Calculated properties

| compound | symmetry | case | functional | remark | ΔE_sub [eV] |
|---|---|---|---|---|---|
| 2H-S2Ta | - | Rh_Ta defect, 1 in 8 | optB86b-vdW | doubtful: it includes the strain energy of another functional's geometry | 1.6 |
| yttrium scandium aluminum nitride Y3Sc2Al2N7 | C2/m | As_N defect (next to 3 Al and 3 Y), 1 in 21 | r2SCAN | doubtful: it includes the strain energy of another functional's geometry | 3.0 |
| rubidium actinium lanthanum sulfide Rb2AcLaS4 | P2/m | Cl_S defect (next to 2 Ac, 1 La and 3 Rb), 1 in 16 | PET-OMat-S (machine-learned potential) | - | -0.4 |
| GeSe2Sn | - | Bi_Se defect (next to 2 Ge and 1 Sn) in a sheet, 1 in 16 | LDA | doubtful: it includes the strain energy of another functional's geometry | 1.4 |